Computed values

Calculations on Ce2Fe2O5S2 in I4/mmm with r²SCAN shifted to the HSE06 gap yield a refractive index at 589 nm (E ⊥ c) of 2.79 and a c-axis refractive index at 589 nm of 3.51.
With r²SCAN shifted to the HSE06 gap+SOC, we obtain for RbKTl2I4 in P2/m an index of refraction at 589 nm for light polarized perpendicular to the ab-plane of 2.12, a b-axis refractive index at 589 nm of 2.14 and a n_a(589 nm) of 2.14.
With r²SCAN shifted to the HSE06 gap, we obtain for Ag2TeF6 in P42/mnm a refractive index at 589 nm (E ⊥ c) of 1.78 and a c-axis refractive index at 589 nm of 1.80.
With r²SCAN shifted to the HSE06 gap, we obtain for TlScF4 (thallium scandium fluoride) in C2/c a principal index of refraction at λ = 589 nm with vibration direction 52° from c of 1.72, a b-axis refractive index at 589 nm of 1.73 and a refractive index at 589 nm in a direction 35° from the a axis of 1.74.
With r²SCAN+rVV10 shifted to the HSE06 gap, we obtain for C2H2K2N8O5 in Pnna a n_a(589 nm) of 1.92, a b-axis refractive index at 589 nm of 1.94 and a c-axis refractive index at 589 nm of 2.06.
With r²SCAN+U shifted to the HSE06 gap, we obtain for AgNi(SO4)2 in P-1 a refractive index at 589 nm in a direction 48° from the a axis of 1.05, a principal refractive index at 589 nm (37° from b) of 1.96 and a principal index of refraction at λ = 589 nm with vibration direction 46° from c of 1.78.
With r²SCAN shifted to the HSE06 gap, we obtain for CsC2AsH6Se2 in C2/c a principal index of refraction at λ = 589 nm with vibration direction 52° from c of 1.77, a b-axis refractive index at 589 nm of 1.85 and a refractive index at 589 nm in a direction 26° from the a axis of 2.07.
Calculations on (N2H6)(HPO3F)2 in C2/c with r²SCAN+rVV10 shifted to the HSE06 gap yield a refractive index at 589 nm normal to the bc plane of 1.46, a c-axis refractive index at 589 nm of 1.52 and a b-axis refractive index at 589 nm of 1.53.
With r²SCAN+rVV10 shifted to the HSE06 gap, we obtain for K3Sc2SbTe6 in C2/m an index of refraction at 589 nm for light polarized perpendicular to the ab-plane of 2.92, a b-axis refractive index at 589 nm of 3.96 and a n_a(589 nm) of 3.97.
With r²SCAN shifted to the HSE06 gap, we obtain for PbCdZnO4 in Imma a n_a(589 nm) of 2.57, a b-axis refractive index at 589 nm of 2.39 and a c-axis refractive index at 589 nm of 2.49.
With r²SCAN+rVV10 shifted to the HSE06 gap, we obtain for Nd3AgSiSe7 in P63 a refractive index at 589 nm (E ⊥ c) of 3.06 and a c-axis refractive index at 589 nm of 2.96.
Calculations on MnPtSbO6 in C2/c with r²SCAN+U shifted to the HSE06 gap yield a n_a(589 nm) of 2.58, a b-axis refractive index at 589 nm of 2.99 and an index of refraction at 589 nm for light polarized perpendicular to the ab-plane of 3.56.
With r²SCAN shifted to the HSE06 gap, we obtain for BiRhTeO6 in P-31c a refractive index at 589 nm (E ⊥ c) of 2.47 and a c-axis refractive index at 589 nm of 2.34.
With r²SCAN+rVV10 shifted to the HSE06 gap, we obtain for PtSn3S8 (platinum tin sulfide) in R-3m a refractive index at 589 nm (E ⊥ c) of 3.12 and a c-axis refractive index at 589 nm of 2.77.
With r²SCAN shifted to the HSE06 gap, we obtain for La3OS3 in Pnma a n_a(589 nm) of 2.09, a b-axis refractive index at 589 nm of 1.93 and a c-axis refractive index at 589 nm of 1.80.
Calculations on C5H5NO4S in P212121 with r²SCAN+rVV10 shifted to the HSE06 gap yield a n_a(589 nm) of 1.95, a b-axis refractive index at 589 nm of 1.60 and a c-axis refractive index at 589 nm of 1.82.